{"compound": "Ru(0001) fully covered with fcc-site H", "system": "C atom (bonded to 3 H and C; one of 3 alike) of intact adsorbed (3-aminopropyl)triethoxysilane, at a coverage of 0.63/nm²", "method": "r²SCAN+rVV10", "remark": "at best metastable, as a reacted form is lower", "d(C–H) [Å]": 1.09, "d(C–C) [Å]": 1.51, "Δz above the uppermost heavy atom of the adsorbate-free surface [Å]": 4.1}
{"compound": "adsorbate-free β-Si₃N₄(0001)", "system": "C atom (in CH3; bonded to 3 H, and to Si of the surface) of the adsorbed product of the step AlMe2(OiPr) → AlMe(OiPr)* + Me*, at a coverage of 0.67/nm²", "method": "r²SCAN+rVV10", "remark": "the surface is metastable, as it has a lower form; the product may have lower forms", "d(C–H) [Å]": 1.09, "d(C–Si_surf) [Å]": 1.84, "Δz above the uppermost heavy atom of the adsorbate-free surface [Å]": 1.5}